Q: What does PBEsol give for wurtzite InN (P63mc, hexagonal) (-2.4% equibiaxial strain in (11-20))?
A: The total energy per atom referenced to zero strain is 12.03 meV atom⁻¹ and the half-trace of the in-plane stress tensor (compression negative) is -4.971 GPa.

Task: estimate the PBE result for Sn2LaKO6 (Amm2, orthorhombic) (+2% (010) biaxial strain, out-of-plane dimension fixed) (remark: doubtful).
Answer: total energy per atom referenced to zero strain 9.118 meV atom⁻¹

Task: estimate the SevenNet-l3i5+D3(BJ) (machine-learned potential) result for GaBiO4 (P3121) (+1.5% biaxial strain in the (0001) plane).
Answer: total energy per atom referenced to zero strain 0.604 meV atom⁻¹ and half-trace of the in-plane stress tensor (compression negative) 0.413 GPa

Q: What does PET-OMat-S (machine-learned potential) give for Cd2RbCsF6 (Fm-3m, cubic) (uniaxially strained by +1% along [111])?
A: The total energy per atom referenced to zero strain is 0.286 meV atom⁻¹ and the uniaxial stress σ (positive in tension) is 0.497 GPa.

Task: estimate the PET-OMAD-S+D3(BJ) (machine-learned potential) result for HfTiSi2O8 (Pmmm) (-3% biaxial strain in the (010) plane).
Answer: total energy per atom referenced to zero strain 39.97 meV atom⁻¹ and half-trace of the in-plane stress tensor (compression negative) -23.57 GPa

Task: estimate the PBEsol+D3(BJ) result for ordered Mg0.5Zn0.5O (P3m1, trigonal) (-0.75% equibiaxial strain in (0001)).
Answer: total energy per atom referenced to zero strain 0.748 meV atom⁻¹ and half-trace of the in-plane stress tensor (compression negative) -1.484 GPa

Q: What does GFN1-xTB (tight binding) give for a sheet of MoS2 (-0.8% biaxial strain in its plane)?
A: The total energy per atom referenced to zero strain is 1.357 meV atom⁻¹ and the average in-plane stress (tensile positive) is -0.891 N/m.

Task: estimate the SevenNet-l3i5 (machine-learned potential) result for Pd2NiPtGe4 (Pm) (+1.5% biaxial strain in the (100) plane).
Answer: total energy per atom referenced to zero strain 2.387 meV atom⁻¹ and half-trace of the in-plane stress tensor (compression negative) 1.610 GPa

Task: estimate the PET-MAD-S 1.6 (machine-learned potential) result for HfTaTi2Si4 (Pmmm, orthorhombic) (+2% (001) biaxial strain, out-of-plane dimension fixed).
Answer: total energy per atom referenced to zero strain 10.29 meV atom⁻¹ and half-trace of the in-plane stress tensor (compression negative) 5.059 GPa

Q: What does PET-OMat-S (machine-learned potential) give for ZrHfPbBaO6 (Pmmm, orthorhombic) (+3% equibiaxial strain in (001))?
A: The total energy per atom referenced to zero strain is 22.86 meV atom⁻¹ and the half-trace of the in-plane stress tensor (compression negative) is 7.883 GPa.

Task: estimate the PET-OMat-S (machine-learned potential) result for K2BiAsSnS6 (P3, trigonal) (+3% equibiaxial strain in (0001)).
Answer: total energy per atom referenced to zero strain 11.19 meV atom⁻¹ and half-trace of the in-plane stress tensor (compression negative) 2.056 GPa

Task: estimate the EAM (force field) result for Al3NiCo (R3m, rhombohedral) (-3% (0001) biaxial strain, out-of-plane dimension fixed).
Answer: total energy per atom referenced to zero strain 30.73 meV atom⁻¹ and half-trace of the in-plane stress tensor (compression negative) -13.13 GPa

Task: estimate the PET-OMAD-S (machine-learned potential) result for NbZrHf2O8 (Pmm2, orthorhombic) (+2% (001) biaxial strain, out-of-plane dimension fixed).
Answer: total energy per atom referenced to zero strain 16.36 meV atom⁻¹ and half-trace of the in-plane stress tensor (compression negative) 11.51 GPa

Q: What does PET-OMAD-S (machine-learned potential) give for ordered HgS0.625Se0.375 (P3m1, trigonal) (uniaxially strained by -0.8% along [0001])?
A: The total energy per atom referenced to zero strain is 0.312 meV atom⁻¹ and the uniaxial stress σ (positive in tension) is -0.476 GPa.

Task: estimate the r2SCAN result for Ge2Sb2S5 (Cm, monoclinic) (+2% (001) biaxial strain, out-of-plane dimension fixed).
Answer: total energy per atom referenced to zero strain 5.307 meV atom⁻¹ and half-trace of the in-plane stress tensor (compression negative) 1.188 GPa

Task: estimate the PBEsol result for palmierite-type Nb2Ba3O8 (R-3m, rhombohedral) (under +3.6% shear between [0001] and [1-100]).
Answer: total energy per atom referenced to zero strain 1.496 meV atom⁻¹ and shearing stress (τ) 0.794 GPa